Within r2SCAN+rVV10 on rescaled r2SCAN geometries, bromine trapped by the zirconium vacancy in cubic zirconium nitride (space group Fm-3m) (remark: not checked against measurements; the small cell strains the interstitial, raising its energy) is found to have a log10 of the vacancy concentration per host atom required to trap 50% of the Br at 100 °C of -64.5, a log10 of the vacancy concentration per host atom required to trap 50% of the Br at 400 °C of -36.0 and a log10 of the vacancy concentration per host atom required to trap 50% of the Br at 800 °C of -22.8.

Bromine trapped by the gold vacancy in cubic purple plague (space group Fm-3m) was studied in r2SCAN+rVV10 on rescaled r2SCAN geometries (remark: not checked against measurements; the lowest interstitial has a host atom off its site, which may take a high barrier to reach; in the undisturbed crystal it would dissolve less, bind to vacancies much more strongly and perhaps move faster), where its log10 of the vacancy concentration per host atom required to trap 50% of the Br at 100 °C equals -44.1, its log10 of the vacancy concentration per host atom required to trap 50% of the Br at 400 °C equals -24.6 and its log10 of the vacancy concentration per host atom required to trap 50% of the Br at 800 °C equals -15.5.